Simulation summary

Within DFT (r2SCAN), SnPSe (Immm) (remark: doubtful: the gap is so narrow that the bands may be inverted) is found to have a m$_{e}$* of 0.35 m₀.

GaPS2Se2 (C2) was studied in N12, where its m$_{e}$* equals 0.89 m₀.

Within LDA+SOC, tetragonal CsFr$_{2}$H$_{3}$ (I4/mmm) is found to have a m$_{e}$* of 0.35 m₀.

Within DFT (r2SCAN), tetragonal GaAlCuAgTe$_{4}$ (I$\bar{4}$) (remark: doubtful) is found to have a m$_{e}$* of 0.09 m₀.

SrCaNI (P63mc) was studied in r²SCAN+D4, where its m$_{e}$* equals 0.67 m₀.

tetragonal GaAlBaTe$_{4}$ (P$\bar{4}$2m) was studied in DFT (r2SCAN), where its m$_{e}$* equals 0.29 m₀.

In3GaAl2As6 (Pmm2) was studied in DFT-PBEsol, where its m$_{e}$* equals 0.03 m₀.

monoclinic Zn$_{4}$Se$_{2}$STe (Pm) was studied in DFT (r2SCAN), where its m$_{e}$* equals 0.15 m₀.

orthorhombic LiHTe (Ama2) was studied in r²SCAN+D4 (remark: doubtful), where its m$_{e}$* equals 0.58 m₀.

InAl6N7 (R3m) was studied in DFT (r2SCAN), where its m$_{e}$* equals 0.45 m₀.

Within SG4, rhombohedral Zn$_{4}$BeS$_{2}$Se$_{3}$ (R3m) is found to have a m$_{e}$* of 0.15 m₀.

Within DFT-PBEsol, NaKSeO4 (I-4) is found to have a m$_{e}$* of 0.67 m₀.

Within TASK, trigonal Bi$_{4}$Cu$_{2}$Mg$_{2}$Ba$_{3}$ (P$\bar{3}$m1) is found to have a m$_{e}$* of 0.04 m₀.

rhombohedral Pb$_{5}$SSe$_{2}$Te$_{2}$ (R3m) was studied in DFT (r2SCAN) (remark: doubtful), where its m$_{e}$* equals 0.18 m₀.

orthorhombic Sn$_{2}$MnTiO$_{8}$ (Immm) was studied in DFT (r2SCAN), where its m$_{e}$* equals 0.43 m₀.

Within optB88-vdW+U, CdZn4S4Se (R3m) is found to have a m$_{e}$* of 0.15 m₀.

tetragonal Ga$_{5}$P$_{2}$As$_{2}$Sb (I$\bar{4}$m2) was studied in DFT (LDA), where its m$_{e}$* equals 0.05 m₀.

Within SCAN, trigonal Cd$_{2}$STe (P3m1) is found to have a m$_{e}$* of 0.10 m₀.

Within DFT (r2SCAN), CaSn5Te6 (C2/m) is found to have a m$_{e}$* of 0.16 m₀.

Within DFT (r2SCAN), triclinic Al$_{2}$BaSiSe$_{6}$ (P1) is found to have a m$_{e}$* of 0.43 m₀.

orthorhombic Sr$_{4}$OSe$_{3}$ (Pmmm) was studied in r²SCAN+D3(BJ) (remark: doubtful), where its m$_{e}$* equals 0.46 m₀.

Within MS1, monoclinic Ca$_{4}$SOF$_{4}$ (C2/m) (remark: doubtful) is found to have a m$_{e}$* of 0.54 m₀.

Within rev-vdW-DF2, monoclinic CdZnMg$_{4}$O$_{6}$ (C2/m) is found to have a m$_{e}$* of 0.30 m₀.

tetragonal AuCs$_{3}$Br$_{2}$ (I4/mmm) was studied in DFT-PBEsol, where its m$_{e}$* equals 0.47 m₀.